DFT results

TiSi3C4 in R3m by LAK → electron band mass 0.81 mₑ
Y6Si3TeS2 in C2/m by MACE-MPA-0 (machine-learned potential) → S-wave velocity of the polycrystalline material 3.074 km s⁻¹, Debye temperature derived from elastic moduli 349.9 K